| Formula | Case | Functional | Remark | Result |
|---|---|---|---|---|
| cubic BN (F-43m) with Se on 3.12% of the N sites (2.7×10²¹ cm⁻³) | periodic array of neutral dopants, at the undoped r2SCAN lattice, no spin-orbit coupling | LAK on r2SCAN geometries | the same calculation in HSE06 missed its lab check | theoretical band gap change of the undoped host at the same electron concentration in a jellium background -0.047 eV; optical effective mass for the same electron doping modelled by a uniform neutralising background instead of dopants 0.448 m0; unscreened plasma energy Ep of the undoped host with an equal conduction-electron density on a uniform positive background 2.86 eV |
| Mg-doped GaAlAs2 (P-4m2, 1.4×10²¹ cm⁻³, 12.5% of Al sites substituted) | ordered alloy, neutral dopants in a periodic supercell, undoped r2SCAN lattice parameters, without SOC | HSE06 on r2SCAN geometries | this method missed its lab check | theoretical ΔEg (undoped host, same hole density, jellium background) -0.009 eV; optical bandgap increase of the undoped host with as many holes in a homogeneous neutralizing background 0.376 eV; hole optical effective mass (undoped host, same hole concentration, jellium background) 0.494 m0; unscreened plasma frequency ħω_p (undoped host, same hole density, compensating jellium) 1.95 eV |
| I-doped InGaZnO4 (R3m, 2.78% of O sites substituted, 1.4×10²¹ cm⁻³) | Ga–Zn layer-segregated crystal, periodically repeated neutral dopant, site next to 1 Ga and 3 Zn, fixed undoped r2SCAN cell, no spin–orbit coupling | LAK on r2SCAN geometries | the same calculation in HSE06 missed its lab check | theoretical band gap change of the undoped host at the same electron concentration in a jellium background 0.017 eV; optical band gap widening (undoped host, same electron concentration, jellium background) 1.343 eV; optical effective mass for the same electron doping modelled by a uniform neutralising background instead of dopants 0.465 m0; unscreened plasma energy Ep of the undoped host with an equal conduction-electron density on a uniform positive background 2.01 eV |
| GaAlAs2 (P-4m2) doped with cadmium to 6.8×10²⁰ cm⁻³ (6.25% of the aluminum sites) | ordered alloy, neutral dopants in a periodic supercell, undoped r2SCAN lattice parameters, without SOC | HSE06 on r2SCAN geometries | this method missed its lab check | theoretical ΔEg (undoped host, same hole density, jellium background) -0.014 eV; optical bandgap increase of the undoped host with as many holes in a homogeneous neutralizing background 0.247 eV; hole optical effective mass (undoped host, same hole concentration, jellium background) 0.468 m0; unscreened plasma frequency ħω_p (undoped host, same hole density, compensating jellium) 1.42 eV |